According to DFT-PBEsol, a perovskite cell of 4 SrTiO3 units with 3 of its strontium atoms replaced by barium (lowest arrangement found, (001) film at -1% biaxial strain, space group Pm, pseudocubic axes a ≤ b) (remark: not checked against measurements; functionals give different space groups; for one orientation of the dopants) has an a-axis lattice constant of 3.926 Å, a b-axis lattice constant of 3.926 Å, a c of 4.023 Å, a volume per formula unit of 62.00 Å3, a mean bridging-anion bond angle between neighbouring octahedra of 173.8 degrees and a largest deviation of α, β or γ from 90° of 0.1 degrees.
At the optB88-vdW//r2SCAN+rVV10 level, the reaction [C4H10O3P]* + Ru(tmm)(CO)3 → [C4H10O3P]Ru(tmm)(CO)2* + CO (Ru(tmm)(CO)3 = tricarbonyl(trimethylenemethane)ruthenium) at a full inhibitor layer of butylphosphonic acid (bound by BuPO3H2 + H* → PC4H10O3* + H2; 5.1 per nm²) on H/Si(100)-(2×1) at one H per dimer atom (surface cell area 1.18 nm²) (remark: not checked against measurements; from a constrained structure, not a true saddle) shows a ΔE‡ relative to the separated reactants of 5.47 eV and an activation barrier relative to the adsorbed state of 6.08 eV.